HSE06 hybrid DFT gives In$_{2}$P$_{3}$N$_{5}$ in #119 (at 2 gigapascals) a DOS near E$_{F}$ (about ±0.2 eV) of 0.225 states/eV per atom.

Stillinger-Weber (force field) gives Zn$_{2}$SeTe in #156 a shear modulus (VRH average) of 32.74 GPa, a polycrystalline Young's modulus (Hill) of 86.19 GPa, an elastic tensor component C$_{11}$ of 132.4 GPa, an elastic tensor component C$_{12}$ of 63.30 GPa, an elastic tensor component C$_{13}$ of 49.13 GPa and an elastic tensor component C$_{33}$ of 118.8 GPa.